| Crystal | Symmetry | System | Functional | Remark | Result |
|---|---|---|---|---|---|
| Ni3Si | Pm-3m | I_i, another low site, I takes a site of Si and pushes that atom out, I next to 12 Ni, host Si/Ni displaced off the lattice sites, 0.02 Å from the nearest ideal Si site | r2SCAN | not checked against measurements; the lowest interstitial has a host atom off its site, which may take a high barrier to reach; the whole cell distorts with the interstitial, so it may depend much on the cell's size; the small cell strains the interstitial, raising its energy | relative site energy vs. the r2SCAN ground-state site (I next to 12 Ni, Ni and Si host atoms moved off lattice sites), ZPE not included 0.08 eV |
| Ta2N | P-31m | C_i, another low site, C next to 6 Ta, host N displaced off the lattice sites, 2.14 Å from the nearest ideal Ta site | r2SCAN+rVV10 on rescaled r2SCAN geometries | not checked against measurements; the lowest interstitial has a host atom off its site, which may take a high barrier to reach | site energy relative to the r2SCAN minimum, C surrounded by 6 Ta with displaced host N, ZPE-uncorrected 0.07 eV |